Simulation summary

Within rev-vdW-DF2//r2SCAN+rVV10, the reaction [C5H7O2]* + Ta(NMe2)5 → NMe2* + [C5H7O2]Ta(NMe2)4* (Ta(NMe2)5 = pentakis(dimethylamido)tantalum) at a full inhibitor layer of acetylacetone (enol) (bound by Hacac → C5H7O2* + ½ H2; 2.7 per nm²), less one molecule per cell, on clean (111) surface of copper (supercell area of 1.48 nm²) (remark: not checked against measurements; from a constrained structure, not a true saddle) is found to have a transition-state energy (relative to the separated reactants) of 0.09 eV and an activation barrier (from the adsorbed state) of 0.90 eV. Within r2SCAN+rVV10, the reaction N-H* + Mo(NMe2)4 → N-Mo(NMe2)3* + HNMe2 (Mo(NMe2)4 = tetrakis(dimethylamido)molybdenum) on amorphous Si3N4 surface with 4.3 NH2 nm⁻² and 4.3 NH nm⁻² (supercell area of 1.16 nm²) (remark: this method missed its lab check on barriers; its edge-sharing tetrahedra may be unusually reactive; one patch of a glass that a learned potential made; the slab has a lower form) is found to have a transition-state energy (relative to the separated reactants) of -0.12 eV. Within rev-vdW-DF2//r2SCAN+rVV10, the reaction HfCp(OMe)3 → C8H13HfO3* + H* (by C-H scission; HfCp(OMe)3 = (cyclopentadienyl)trimethoxohafnium) at a full inhibitor layer of acetylacetone (enol) (bound by Hacac → C5H7O2* + ½ H2; 2.7 per nm²), less one molecule per cell, on bare W(110) (1.48 nm² cell) (remark: not checked against measurements; from a constrained structure, not a true saddle) is found to have a transition-state energy (relative to the separated reactants) of -0.80 eV, an activation barrier (from the adsorbed state) of 1.08 eV and a shift of the transition-state energy by the inhibitor (inhibited less uninhibited surface, each at its best site) of 1.87 eV. The reaction Si-CH3 + CH3OH → Si-OCH3 + CH4 of one molecule with one Si-CH3 bond in organosilicate glass (SiCOH) with CH3/Si = 2/3 (Si27C18O45H54 model) (a single 1.83 Å bond, picked for its low TS energy, between the attacked Si (bound to 3 O, 1 C) and the leaving C (bound to 3 H, 1 Si, angles to the bond 111°, 111°, 111°)) was studied in r2SCAN+rVV10 (remark: barely checked against measurements; the glass is a bond-switching model; probably about 0.2 eV too low, to judge by coupled cluster on molecules), where its transition-state energy (relative to the free gas and the empty glass) equals 1.45 eV and its activation barrier (from the molecule's lowest state beside the bond) equals 2.02 eV. Within HSE06-D3(BJ)//r2SCAN+rVV10, the reaction O-[C4H12NSi]* + WCl5 → O-WCl4* + [C4H12NSi]Cl at a full inhibitor layer of bis(dimethylamino)dimethylsilane (bound by SiMe2(NMe2)2 + H* → SiC4H12N* + C2H7N; 1.8 per nm²), less one molecule per cell, on amorphous Al2O3 surface with an OH density of 7.2 nm⁻² (supercell area of 1.11 nm²) (remark: not checked against measurements; an unconfirmed saddle; one patch of a glass that a learned potential made; other bonds change too; the slab has a lower form) is found to have a transition-state energy (relative to the separated reactants) of -1.11 eV and an activation barrier (from the adsorbed state) of 1.00 eV. The reaction O-[C5H13O2Si]* + MoO2Cl2 → O-MoOCl2(O[C5H13O2Si])* at a full inhibitor layer of trimethoxy(propyl)silane (bound by Si(nPr)(OMe)3 + H* → SiC5H13O2* + CH4O; 2.8 per nm²), less one molecule per cell, on amorphous SiO2 surface with an OH density of 4.1 nm⁻² (supercell area of 1.45 nm²) was studied in HSE06-D3(BJ)//r2SCAN+rVV10 (remark: not checked against measurements; from a constrained structure, not a true saddle; one patch of a glass that a learned potential made; the slab has a lower form; the true top may be higher), where its transition-state energy (relative to the separated reactants) equals 0.55 eV and its activation barrier (from the adsorbed state) equals 1.44 eV. Within r2SCAN+rVV10, the reaction MoO2Cl2 → MoO2Cl* + Cl* at a full inhibitor layer of bis(dimethylamino)dimethylsilane (bound by SiMe2(NMe2)2 → SiC4H12N* + C2H6N*; 1.1 per nm²) on bare TiN(100) (1.78 nm² cell) (remark: not checked against measurements; from a constrained structure, not a true saddle) is found to have a transition-state energy (relative to the separated reactants) of -3.71 eV, an activation barrier (from the adsorbed state) of 0.38 eV and a shift of the transition-state energy by the inhibitor (inhibited less uninhibited surface, each at its best site) of 0.25 eV. Within rev-vdW-DF2//r2SCAN+rVV10, the reaction HfCl4 → HfCl3* + Cl* at a full inhibitor layer of butylamine (bound by BuNH2 + OH* → C4H10N* + H2O; 4.2 per nm²), less one molecule per cell, on amorphous HfO2 with 6.7 OH per nm² (1.19 nm² cell) (remark: not checked against measurements; an unconfirmed saddle; one patch of a glass that a learned potential made) is found to have a transition-state energy (relative to the separated reactants) of -1.52 eV, an activation barrier (from the adsorbed state) of 0.19 eV and a shift of the transition-state energy by the inhibitor (inhibited less uninhibited surface, each at its best site) of 0.24 eV. The reaction InMe3 → InMe2* + Me* (InMe3 = trimethylindium) at a full inhibitor layer of butanethiol (bound by BuSH → C4H9S* + ½ H2; 5.9 per nm²) on clean (110) surface of molybdenum (supercell area of 1.54 nm²) was studied in optB88-vdW//r2SCAN+rVV10 (remark: not checked against measurements; a higher saddle may lie on the way; from a constrained structure, not a true saddle; the inhibitors move aside, over an unknown barrier), where its transition-state energy (relative to the separated reactants) equals 1.95 eV and its activation barrier (from the adsorbed state) equals 2.49 eV. Within HSE06-D3(BJ)//r2SCAN+rVV10, the reaction [C2H3O2]* + MoCl5 → Cl* + [C2H3O2]MoCl4* at a full inhibitor layer of acetic acid (bound by AcOH + OH* → C2H3O2* + H2O; 5.6 per nm²) on Cu2O(100) with 5.6×10¹⁴ cm⁻² bridging OH (copper native oxide model) (supercell area of 1.43 nm²) (remark: not checked against measurements; its electronic state is in doubt; the top may be a constrained point on the way into the layer) is found to have a transition-state energy (relative to the separated reactants) of -0.07 eV. The reaction Si-H + H2O → Si-OH + H2 of one molecule with one Si-H bond in hydrogenated amorphous silicon-carbon alloy (a-SiC:H) with 42 at.% H (model composition Si40C44H60) (single representative bond, r = 1.48 Å, attacked Si: r(Si-H) = 1.48 Å, r(Si-C) = 1.85/1.87/1.89 Å, leaving H: bound to 1 Si) was studied in rev-vdW-DF2 on r2SCAN+rVV10 geometries (remark: barely checked against measurements; the glass is a bond-switching model; probably about 0.2 eV too low, to judge by coupled cluster on molecules), where its transition-state energy (relative to the free gas and the empty glass) equals 1.94 eV and its activation barrier (from the molecule's lowest state beside the bond) equals 2.20 eV. The reaction O-H* + HfCl4 → O-HfCl3* + HCl at a full inhibitor layer of (dimethylamino)trimethylsilane (bound by SiMe3(NMe2) + H* → SiC3H9* + C2H7N; 2.7 per nm²), less one molecule per cell, on a-WO3 with 4.1 OH/nm² (W native oxide model) (supercell area of 1.46 nm²) was studied in rev-vdW-DF2//r2SCAN+rVV10 (remark: not checked against measurements; from a constrained structure, not a true saddle; one patch of a glass that a learned potential made), where its transition-state energy (relative to the separated reactants) equals 0.77 eV, its activation barrier (from the adsorbed state) equals 1.71 eV and its shift of the transition-state energy by the inhibitor (inhibited less uninhibited surface, each at its best site) equals 1.37 eV.